trigonal Ni3GeSi5 [P3m1], (0001) facet by r2SCAN -> ΔE_CO* (r2SCAN) -0.28 eV
orthorhombic Ga3Cu6Zr17Sc2Si25S4 [Amm2], (001) facet, slab: large by r2SCAN -> ΔE_CO* (r2SCAN) -0.84 eV
Mg2In12Sn10PTe23 [Imm2], (103) surface by r2SCAN -> ΔE_CO* (r2SCAN) -0.45 eV
Magnéli phase V5O9, (10-2) facet by r2SCAN -> ΔE_CO* (r2SCAN) -1.08 eV
monoclinic Hf2Ag5F13 [C2/m], (20-1) facet, slab: large by r2SCAN -> ΔE_CO* (r2SCAN) -1.03 eV
monoclinic Pd7B4 [C2/c], (11-1) facet, slab: large by r2SCAN -> ΔE_CO* (r2SCAN) -1.38 eV
tetragonal SnGa4PdPa [P4/mmm], (001) facet by r2SCAN -> ΔE_CO* (r2SCAN) -0.99 eV